| Formula | Symmetry | Method | Result |
|---|---|---|---|
| Sb2SSe2 | #12 | rev-vdW-DF2 | volume 26.8 Å3/atom |
| TiVGe | #59 | PBEsol | lowest optical phonon frequency at Γ (imaginary shown as negative) 123.0 1/cm; λep 0.228; electronic mean free path at T = 300 K 8.091 nm |
| MgZn4S3Te2 | #8 | SevenNet-0 (machine-learned potential) | volume 24.3 Å3/atom |
| HfZr3H8 | #139 | PBEsol | bulk modulus B 145 GPa |